* Al6Te2Se3S [P3m1, trigonal]: PET-OMAD-S+D3(BJ) (machine-learned potential) volume 24.5 A^3/atom
* RuGaCl6 [R-3, rhombohedral], under biaxial strain of -3% in the (0001) plane: DFT (PBEsol) volume 19.4 A^3/atom
* Co4RuNi [P-6m2, hexagonal]: r2SCAN meta-GGA D(E) averaged from about 0.2 eV below to about 0.2 eV above EF 0.772 states/eV per atom, spin polarization around the Fermi energy -39.78 %, isotropic shear modulus μ (Hill approximation) 96.17 GPa, VRH Young's modulus 253.4 GPa, C11 367.6 GPa, C12 210.2 GPa
* Nb5WC3N3 [P3m1, trigonal]: SCAN D(E) averaged from about 0.4 eV below to about 0.4 eV above EF 0.368 states/eV per atom
* WAl3 [I4/mmm]: LAK D(E) averaged from about 0.2 eV below to about 0.2 eV above EF 0.584 states/eV per atom, avg. Fermi velocity vF 4.476 10⁵ m/s
* Mn3WO6 [R-3, rhombohedral], -1.5% [11-20] uniaxial strain, lateral dimensions fixed: rSCAN (remark: not the ground state; doubtful) mh* (harmonic average over directions) 2.214 m_e
* ordered Ga0.5Al0.5P0.625As0.375 [P3m1, trigonal]: PET-OMat-S (machine-learned potential) (remark: without LO-TO splitting) highest-frequency Γ mode without LO–TO splitting 440 cm⁻¹
* Y6Ga3O2 [I4/mmm, tetragonal]: HSE06 hybrid DFT theoretical energy gap 0.00 eV
* ordered MnCo2Si0.5Ge0.5 [P4/mmm, tetragonal], under biaxial strain of -2% in the (001) plane: PBEsol+SOC D(E) averaged from about 0.2 eV below to about 0.2 eV above EF 0.335 states/eV per atom, highest spin magnetic moment among all atomic sites 3.049 μ_B, highest atom-resolved orbital moment mL in absolute value 0.027 μ_B
* Bi2TeO6 [Cmce, orthorhombic], uniaxial strain ε = +1% along [010]: HSE06 hybrid DFT theoretical energy gap 2.79 eV
* Ag2GeSTe2 [Cmc21, orthorhombic], uniaxial strain ε = -1.6% along [100]: HSE06 hybrid DFT theoretical direct gap Eg,dir 0.868 eV, median optical transition energy 3.685 eV
* ordered Hf0.5Zr0.5 [P-6m2, hexagonal], under biaxial strain of +2% in the (0001) plane: r2SCAN meta-GGA frequency of the lowest Γ-point optical mode (negative values denote imaginary frequencies) 97.09 cm⁻¹
* ordered PbZr0.5Ti0.5O3 [Fm-3m, cubic]: DFT (PBEsol) volume 13.1 A^3/atom
* niobium trisulfide-I [P-1, triclinic], under biaxial strain of +0.8% in the (001) plane: r²SCAN+D3(BJ) volume 19.2 A^3/atom
* WSi2 (tungsten disilicide) [Pnma, orthorhombic]: HSE06 hybrid DFT (remark: doubtful: it includes the strain energy of another functional's geometry) heat of formation -0.37 eV per atom [expt.: WSi2 (I4/mmm): formation enthalpy = -91.8 kJ/mol]
* IrNi4Ag [P3m1]: optB86b-vdW total magnetic moment per atom 0.46 Bohr magnetons per atom
* NbZn2Tl [P4/mmm, tetragonal]: PBEsol+DMFT largest screened d-shell local moment in the paramagnetic phase 0.075 μ_B, largest equal-time local magnetic moment of any d shell 1.757 μ_B, quasiparticle mass enhancement 1.107
* ordered Cd0.75Hg0.25S [Amm2, orthorhombic], under biaxial strain of -1.5% in the (010) plane: HSE06 hybrid DFT cell length a 4.133 angstrom, cell parameter along the b axis 10.30 angstrom, unit-cell edge length c 10.02 angstrom, density ρ 5.184 g cm⁻³, average nearest-neighbor distance ⟨dNN⟩ 2.508 angstrom, minimum first-shell distance around Hg 2.502 angstrom
* C6H6Cl6FeO9Ru2 [P-1]: optB88-vdW total magnetic moment per atom 0.13 Bohr magnetons per atom
* TaVMo [Imma]: r2SCAN meta-GGA D(E) averaged from about 0.2 eV below to about 0.2 eV above EF 0.447 states/eV per atom
* PdAu2 [Cmmm]: r2SCAN meta-GGA volume 16.7 A^3/atom
* Zr8Rh2FeNi [P4212, tetragonal], (001) in-plane biaxial strain of -2.25%, no out-of-plane cell relaxation: r2SCAN meta-GGA D(E) averaged from about 0.4 eV below to about 0.4 eV above EF 1.036 states/eV per atom, strain energy 21.15 meV per atom, ⟨σ∥⟩ (tension positive) -8.138 GPa
* Ti2Pd3NiGe3 [Amm2, orthorhombic], under biaxial strain of -0.75% in the (001) plane: DFT (PBEsol) theoretical energy gap 0.00 eV
* MoCo4Cu [I422, tetragonal]: PBEsol+DMFT largest screened d-shell local moment in the paramagnetic phase 0.497 μ_B, largest equal-time local magnetic moment of any d shell 1.785 μ_B, quasiparticle mass enhancement 1.949
* ordered KPbAs0.5P0.5 [R3m, rhombohedral]: GW (G0W0@PBE) theoretical direct gap Eg,dir 0.648 eV
* IBr3 [P-1, triclinic], P = 4 GPa: DD-r²SCANH theoretical direct gap Eg,dir 1.758 eV
* ZnNbVO6 [Cm, monoclinic]: HSE06 hybrid DFT minimum first-shell distance around O 1.607 angstrom, largest O–ligand distance in the first coordination shell 2.064 angstrom
* Pd3Au2Al [Cmmm, orthorhombic], under biaxial strain of -3% in the (001) plane: rMS-RPBEl D(E) averaged from about 0.4 eV below to about 0.4 eV above EF 0.344 states/eV per atom
* Mn2FeAl3 [P4/mmm], -2% biaxial strain in the (001) plane: DFT (PBEsol) (remark: doubtful) strain energy 6.844 meV per atom
* SrCu2O3 [Cmmm, orthorhombic], +3% [001] uniaxial strain, lateral dimensions fixed: r2SCAN meta-GGA average nearest-neighbor distance ⟨dNN⟩ 2.027 angstrom, minimum first-shell distance around Cu 1.901 angstrom, largest Cu–ligand distance in the first coordination shell 1.967 angstrom
* ordered LiMg0.5Cd0.5As [P-4m2, tetragonal]: MACE-MPA-0+D3(BJ) (machine-learned potential) B0 59 GPa
* ordered AuBr0.5I0.5, atomically thin sheet: PBEsol+D3(BJ)+U (remark: doubtful) IP 5.60 eV